First-principles data

r2SCAN gives monoclinic Al1 Nb1 O4 (P2$_{1}$, No. 4) a computed energy gap of 3.02 eV. rev-vdW-DF2 predicts that a monoclinic Li1 Sb1 Se2(010) slab (P2$_{1}$/m, No. 11) (thickness t = 11.5 Å) (remark: doubtful: it includes the strain energy of another functional's geometry) has a specific surface energy of 0.23 J/m2. HSE06 gives IrSi (P213) a computed energy gap of 0.00 eV. LDA gives the (100) surface of BaAgNiP2 (I-4m2) (6.2 Å film) (remark: doubtful: it includes the strain energy of another functional's geometry) a specific surface energy of 0.72 J/m2. revTPSS gives a cubic Mg1 O1(001) slab (Pm$\bar{3}$n, No. 223) (thickness t = 9.4 Å) (remark: doubtful: it includes the strain energy of another functional's geometry) a specific surface energy of 2.24 J/m2. Measurements on Mg1 O1 (rock-salt, Fm-3m) find a surface energy of 1.2 J/m² ((001) face). PBE predicts that a monoclinic ordered Hf$_{0.5}$Zr$_{0.5}$O$_{2}$(001) slab (P2$_{1}$, No. 4) (thickness t = 10.5 Å) has a computed energy gap of 2.37 eV. LDA gives monoclinic Ag1 Cu2 Ni1 (P2$_{1}$/m, No. 11) a density of states within about 0.4 eV of the Fermi energy of 0.576 states/eV per atom. PBEsol predicts that the (110) surface of Heusler TiFe2Sn (Fm-3m) (8.4 Å film) (remark: doubtful) has a density of states within about 0.2 eV of the Fermi energy of 1.114 states/eV per atom. PBEsol gives the (11-20) surface of MoSiC2 (R3m) (4.7 Å film) (remark: doubtful: it includes the strain energy of another functional's geometry) a specific surface energy of 2.16 J/m2. MACE-MPA-0 (machine-learned potential) predicts that an orthorhombic O4 Si1 Ti1(100) slab (Cmmm, No. 65) (thickness t = 6.3 Å) has a specific surface energy of 0.38 J/m2. HSE06@PBE gives an isolated sheet of Al1 Cl3 (biaxial strain ε$_{∥}$ = +1%) a computed largest spacing between adjacent energy levels near the Fermi level of 7.121 eV and a computed E$_{gap}$ (HOMO-LUMO) of 7.121 eV. PBE+U predicts that monoclinic Ca2 Mn2 O8 Ti1 (C2/m, No. 12) has a net magnetization of 0.46 μB/atom.